CaRuPtSi2 (I-4m2)
functional: PBEsol
density of states within about 0.2 eV of the Fermi level: 0.315 states/eV per atom
shear modulus (Hill average): 87.12 GPa
Young's modulus (Hill average): 216.9 GPa
elastic constant C11: 264.4 GPa
elastic constant C12: 111.1 GPa
elastic constant C13: 77.60 GPa

Cu₂AlInSeSTe₂ (P1)
functional: r2SCAN
volume: 25.0 Å³ per atom

Zr2InC (R3m)
functional: BEEF-vdW
energy of formation: -0.71 eV per atom

PdIn₂ (I4/mcm)
functional: HSE06
remark: doubtful
density of states within about 0.2 eV of the Fermi level: 0.324 states/eV per atom